rhombohedral AlBNAs (space group R3m), using the AlBNP cell parameters; PBE+D3(BJ) (remark: without LO-TO splitting); top optical phonon: 926 cm-1
orthorhombic ordered Ga0.5Al0.5As (space group C222), +3% biaxial strain parallel to (010); PET-OMAD-S (machine-learned potential); energy relative to the unstrained cell: 11.80 meV/atom; mean in-plane stress, positive in tension: 2.681 GPa